- alpha-Al2O3 in R-3c, La on Al's site next to interstitial O, charge 0, C1 symmetry, local vibrational mode: the 2nd highest of 2, mainly a stretch of Al-O: r2SCAN (remark: may lie within the host's longitudinal optical band) fraction of the mode's kinetic energy on one Al atom 1.73 Å from the defect O atom 0.20, KE(defect O)/KE(mode) 0.16, mode kinetic energy fraction on the larger contributor of 2 nearby O atoms 0.07, modal KE fraction (nearby O, lower value of 2) 0.07, fractional contribution to the kinetic energy of the mode from one oxygen atom located 1.43 Å from the defect oxygen 0.02
- zinc-blende InP in F-43m, (P_In–Mg_In) defect complex, charge -1, C1 symmetry, local vibrational mode: the 13th highest of 14 found about its light atoms, in a phonon gap: r2SCAN (remark: further local modes may be missing) modal KE fraction (nearby In, lower value of 2) 0.02, tilt of the defect Mg atom's oscillation direction away from ⟨100⟩ 22 deg
- zinc-blende SiC, (B_Si–B_C) defect complex, 3C polytype, charge 0, C3v symmetry, local vibrational mode: the only one, mostly of atoms other than the defect's B and B, 2-fold degenerate, in a phonon gap: r2SCAN squared amplitude of the normalized mass-weighted eigenvector on a C atom 1.64 Å from the defect B, largest of 3 such values 0.23, 2nd largest fractional contribution to the mode kinetic energy among the 3 C neighbours 1.64 Å away from the B of the defect 0.22, kinetic energy fraction of the mode localised on the 3rd largest contributor of the 3 C neighbours at 1.64 Å from the defect B 0.22, fractional contribution to the mode kinetic energy from the defect's boron closest to carbon 0.08
- wurtzite GaN in P63mc, B on Ga's site next to interstitial N, charge +2, Cs symmetry, local vibrational mode: the 11th highest of 11, in a phonon gap: r2SCAN KE(defect N)/KE(mode) 0.20, fraction of the mode's kinetic energy on one N atom 1.47 Å from the defect B atom 0.20, E_kin(atom)/E_kin(mode) for N at 1.40 Å from the defect N (larger ratio of 2 such atoms) 0.10, mode localization by kinetic energy fraction on the more weakly participating of 2 N neighbors 1.40 Å from the defect's N 0.09, KE(defect B)/KE(mode) 0.09, fraction of the mode's kinetic energy on one N atom 1.46 Å from the defect B atom 0.06
- Ge-I, (S_Ge–C_Ge) defect complex, at the measured lattice, charge 0, C3v symmetry, local vibrational mode: the 2nd highest of 2: r2SCAN KE(defect C)/KE(mode) 0.28, squared amplitude of the normalized mass-weighted eigenvector on a Ge atom 1.95 Å from the defect C, largest of 3 such values 0.13, 2nd largest fractional contribution to the mode kinetic energy among the 3 Ge neighbours 1.95 Å away from the C of the defect 0.13, kinetic energy fraction of the mode localised on the 3rd largest contributor of the 3 Ge neighbours at 1.95 Å from the defect C 0.13, tilt of the defect C atom's oscillation direction away from ⟨111⟩ 0 deg
- polar orthorhombic HfO2 in Pca2_1, (N_O–Mg_Hf) defect complex, charge +2, at a 3-fold site of O, C1 symmetry, local vibrational mode: the highest of 2: r2SCAN KE(defect N)/KE(mode) 0.60, fraction of the mode's kinetic energy on one O atom 1.35 Å from the defect N atom 0.25, fraction of the mode's kinetic energy on one O atom 1.37 Å from the defect N atom 0.14
- cubic Y2O3, (N_O–Al_Y) defect complex, charge +2, C1 symmetry, local vibrational mode: the 3rd highest of 5, shared by the defect's Al and N: r2SCAN KE(defect N)/KE(mode) 0.33, KE(defect Al)/KE(mode) 0.24, fraction of the mode's kinetic energy on one O atom 1.78 Å from the defect Al atom 0.15, mode kinetic energy fraction on O at 1.81 Å from the defect Al atom (higher value of 2 such neighbors) 0.11, mode kinetic energy fraction on O at 1.81 Å from the defect Al atom (lower value of 2 such neighbors) 0.06, tilt of the defect N atom's oscillation direction away from ⟨111⟩ 7 deg
- beta-Ga2O3, (S_O–Mg_Ga) defect complex, charge +3, at a 6-fold site of Ga and a 3-fold site of O, C1 symmetry, local vibrational mode: the highest of 2, mainly a stretch of O-S: r2SCAN (remark: may lie within the host's longitudinal optical band) mode kinetic energy fraction on O at 1.60 Å from the defect S atom (higher value of 2 such neighbors) 0.53, KE(defect S)/KE(mode) 0.29, mode kinetic energy fraction on O at 1.60 Å from the defect S atom (lower value of 2 such neighbors) 0.09
- rutile GeO2, (H_i–N_O) defect complex, charge +1, Cs symmetry, local vibrational mode: the highest of 3, mainly a stretch of O-H: r2SCAN KE(defect H)/KE(mode) 0.94, fraction of the mode's kinetic energy on one O atom 0.99 Å from the defect H atom 0.06, vibration angle of the defect's H atom with respect to the c-axis 90 deg
- 2H-AlN, (N_i–B_Al) defect complex, charge +2, Cs symmetry, local vibrational mode: the 2nd highest of 5: r2SCAN KE(defect B)/KE(mode) 0.64, mode kinetic energy fraction on N at 1.47 Å from the defect B atom (higher value of 2 such neighbors) 0.16, mode kinetic energy fraction on N at 1.47 Å from the defect B atom (lower value of 2 such neighbors) 0.16, vibration angle of the defect's B atom with respect to the c-axis 90 deg
- monoclinic ZrO2 in P2_1/c, (N_O–Ca_Zr) defect complex, charge +1, at a 3-fold site of O, C1 symmetry, local vibrational mode: the only one, mainly a stretch of O-N: r2SCAN KE(defect N)/KE(mode) 0.55, fraction of the mode's kinetic energy on one O atom 1.25 Å from the defect N atom 0.45
- C in Fd-3m, As on C's site next to interstitial C, charge -1, Cs symmetry, local vibrational mode: the highest of 5 found about its light atoms, mainly a stretch of C-C: r2SCAN (remark: the defect has a further local mode, which wasn't calculated) KE(defect C)/KE(mode) 0.59, squared amplitude of the mode's normalized mass-weighted eigenvector on one C atom 1.33 Å from the defect's C 0.34, squared amplitude of the mode's normalized mass-weighted eigenvector on one C atom 1.38 Å from the defect's C 0.07, tilt of the defect C atom's oscillation direction away from ⟨111⟩ 26 deg